Ziman's formula (on r2SCAN's electron-phonon coupling, with PBEsol's spin-orbit correction) gives Hf4GaGe in P4/mcc (spin-orbit: if heavy) a phonon-limited TCR at 300 K (r2SCAN, including any SOC correction) of 0.354 % per K.
Experiment gives KClO4 (F-43m) a density of 2.177 g/cm³ (cubic, 613 K, X-ray density, X-ray powder diffraction). Experiment gives KClO4 (Pnma) a band gap of 6.0 eV (approximate value). HSE06 gives KClO4 in F-43m a computed smallest valence-to-conduction band separation at the same k-point of 7.08 eV, a mass density of 2.12 g/cc and an energy above the convex hull of competing phases of 114 meV per atom.
r2SCAN+U predicts that LiCoAlF6 in P42nm has a modulus of elasticity in shear of 43 GPa and a Young's modulus E of 112 GPa.
r2SCAN predicts that the (201) surface of TbMnO3 in Pnma (remark: may be polar) has a specific surface energy of 1.36 J/m².
r2SCAN gives WFe in Pm-3m a computed band gap of 0.00 eV.
HSE06 predicts that GeTeSe in P21/c has a computed band gap of 1.53 eV.
Boltzmann equation in PET-OMat, on a structure that the potential relaxed and DFT didn't predicts that InMoO3 in P-1 (temperature: 300) (remark: without scattering by spins) has an average lattice thermal conductivity at 300 K from the Boltzmann transport equation with a machine-learned potential of 2.63 W/(m·K), a phonon thermal conductivity in the direction of highest conductivity at 300 K from Boltzmann transport calculations with an ML potential of 3.23 W/(m·K), a phonon thermal conductivity κph in the direction where it is lowest, from the Boltzmann equation with an ML potential at 300 K of 1.73 W/(m·K), a max-to-min anisotropy ratio of the phonon thermal conductivity at 300 K from BTE calculations with a machine-learned force field of 1.86, a κL,avg (300 K, isotopically pure, BTE, MLIP) of 2.64 W/(m·K) and a 300 K lattice thermal conductivity (LTC) along a from the Peierls–Boltzmann equation using a machine-learned potential of 2.65 W/(m·K).
Boltzmann equation in r2SCAN predicts that Ca2LaRuO6 in Pc has a relative coherence contribution to the lattice thermal conductivity at 300 K (BTE, r2SCAN) of 20.93 % and a mean phonon Γ/ω at 300 K (r2SCAN BTE) of 3.18 %.